| compound | symmetry | case | theory | remark | substitution energy E_sub [eV] |
|---|---|---|---|---|---|
| Pt2NiCu3 | C2/m | Fe substituting for Pt, 1 in 12 | SevenNet-l3i5 (machine-learned potential) | - | 0.46 |
| chalcopyrite silver aluminum sulfide | - | point defect Pt_{Al}, site fraction 1/10 | DFT-LDA | doubtful: it includes the strain energy of another functional's geometry | 4.40 |
| alpha-TiAu | - | point defect W_{Au}, site fraction 1/16 | HSE06 hybrid DFT | doubtful: it includes the strain energy of another functional's geometry | 2.55 |
| CsCl-type cobalt aluminide | - | point defect Au_{Al}, site fraction 1/16 | PET-OMat-S (machine-learned potential) | - | 2.33 |